rev-vdW-DF2 run on PtRhB2 (platinum rhodium boride) (I-4m2, No. 119) finished: average volume per atom = 14 Å3/atom
optB88-vdW run on Ba2PtAu (Amm2) finished: average volume per atom = 31 Å3/atom
PET-OMat-S (machine-learned potential) run on Ti2HfSn intermetallic (Cmcm, No. 63) finished: average volume per atom = 19 Å3/atom
MACE-MPA-0 (machine-learned potential) run on NaZr2PTe2 (R-3m) finished: average volume per atom = 24 Å3/atom